DFT results

[ωB97M-V//ωB97X-D3(BJ)] electron-impact fragmentation of CBr2I gas into the cation CBrI⁺ and the atomic anion Br⁻ (remark: not checked against measurements): thermochemical threshold energy at 0 K = 7.59 eV
[ωB97M-V//ωB97X-D3(BJ)] the gas-phase dissociative electron attachment e⁻ + FeBr(CO)3 → Fe(CO)3⁻ + Br (remark: not checked against measurements; a ground state's spin is unsure): thermochemical threshold energy at 0 K = 1.71 eV
[r2SCAN-D4//ωB97X-D3(BJ)] the gas-phase dissociative ionization e⁻ + SnCl(OH)2 → Sn(OH)2⁺ + Cl + 2 e⁻ (remark: not checked against measurements): thermochemical threshold energy at 0 K = 11.29 eV
[ωB97M-V//ωB97X-D3(BJ)] gas-phase dissociative ionization e⁻ + RuMeF3 → RuMeF2 + F⁺ + 2 e⁻ (remark: not checked against measurements; a ground state's spin is unsure): thermochemical threshold energy at 0 K = 20.67 eV
[ωB97M-V//ωB97X-D3(BJ)] gas-phase dissociative ionization e⁻ + IrCp2 → IrCp + Cp⁺ + 2 e⁻ (remark: not checked against measurements): thermochemical threshold energy at 0 K = 12.89 eV
[ωB97M-V//ωB97X-D3(BJ)] gas-phase dissociative attachment (e + Ni(OAc)2 → OAc + Ni(OAc)⁻) (remark: not checked against measurements; a ground state's spin is unsure): thermochemical threshold energy at 0 K = 3.52 eV
[ωB97M-V//ωB97X-D3(BJ)] gas-phase EI fragmentation InF(NH2)2 + e⁻ → [In(NH2)2]⁺ + F + 2e⁻ (remark: not checked against measurements): thermochemical threshold energy at 0 K = 11.55 eV
[ωB97M-V//ωB97X-D3(BJ)] gas-phase electron-impact dissociative ionization GaF3(C2H4) + e⁻ → C2H4⁺ + GaF3 + 2e⁻ (remark: not checked against measurements): thermochemical threshold energy at 0 K = 10.95 eV